Mo self-diffusion along the Σ3 (111)[1-10] symmetric tilt grain boundary in bcc Mo / DFT (PBEsol) (remark: the same calculation in r2SCAN missed its lab check) / formation energy of the Mo vacancy: 0.93 eV / formation energy of the Mo self-interstitial: 1.07 eV